When the reaction Ti(N(CH3)2)2(NH2)Cl* → Ti(N(CH3)2)2(NH)Cl* + H* on N/Ti-terminated TiN(100) is calculated with rev-vdW-DF2, the N-H bond length in the transition state (breaking bond) is 1.39 Å, the TS imaginary mode frequency with a frozen slab (absolute value) is 1468 1/cm, the net charge on the adsorbate at the saddle point (Bader partitioning) is -0.62 e and the ΔZPE‡ (forward) is -0.16 eV.
We ran rev-vdW-DF2 on the reaction Ta(N(CH3)2)3(NH3)* → Ta(HN(CH3)2)(N(CH3)2)2(NH2)* on N-terminated ε-TaN(10-11) and found that its N-H bond length in the transition state (breaking bond) is 1.31 Å, its d<sub>TS</sub>(N-H), forming bond is 1.32 Å, its TS imaginary mode frequency with a frozen slab (absolute value) is 1316 1/cm, its net charge on the adsorbate at the saddle point (Bader partitioning) is 0.00 e and its ΔZPE‡ (forward) is -0.19 eV.
We ran rev-vdW-DF2 on the surface reaction MoO(NH)(ads) → Mo(OH)N(ads) on Mo/N-terminated β-Mo<sub>2</sub>N(001) and found that its N-H bond length in the transition state (breaking bond) is 1.34 Å, its d<sub>TS</sub>(H-O), forming bond is 1.27 Å, its TS imaginary mode frequency with a frozen slab (absolute value) is 1715 1/cm, its net charge on the adsorbate at the saddle point (Bader partitioning) is -0.60 e and its ΔZPE‡ (forward) is -0.13 eV.
When the reaction CNH* → CN* + H* on Mo(321) is calculated with rev-vdW-DF2, the N-H bond length in the transition state (breaking bond) is 1.35 Å, the TS imaginary mode frequency with a frozen slab (absolute value) is 1277 1/cm, the net charge on the adsorbate at the saddle point (Bader partitioning) is -1.44 e and the ΔZPE‡ (forward) is -0.19 eV.
We ran rev-vdW-DF2 on the surface reaction NH_ad → H_ad + N_ad on Ru(0001) in the presence of 9.8 coadsorbed NH per nm² (1.02 nm² of surface per periodic cell) (remark: the layer rearranges into a higher form than its reference, and a lower one may exist) and found that its N-H bond length in the transition state (breaking bond) is 1.56 Å, its TS imaginary mode frequency with a frozen slab (absolute value) is 989 1/cm, its net charge on the adsorbate at the saddle point (Bader partitioning) is -0.76 e and its ΔZPE‡ (forward) is -0.17 eV.